{"compound": "(0001)-oriented α-quartz (SiO2) with 9.7 × 10¹⁴ geminal surface hydroxyls per cm²", "system": "etch step (*O)2Si(OH)2 + H3PO4(g) → (*O)Si(OH)2(OPO(OH)2) + *OH (H3PO4 breaking the Si-O back bond), in-plane cell area of 1.44 nm²", "method": "rev-vdW-DF2//r2SCAN+rVV10", "remark": "r2SCAN+rVV10 missed its lab check on barriers", "activation barrier (from the adsorbed state) [eV]": 1.86, "transition-state energy (relative to the separated reactants) [eV]": 0.90, "reverse barrier [eV]": 0.77}
{"compound": "reaction 2 RuH2(PF3)4(g) + 3 SiH4(g) → Ru2Si3(s) + 8 PF3(g) + 8 H2(g)", "method": "ωB97M(2) with measured sublimation enthalpies and rev-vdW-DF2's formation energy of the solid", "remark": "the same calculation in ωB97M-V missed its lab check", "reaction enthalpy at 298 K [eV]": 1.57}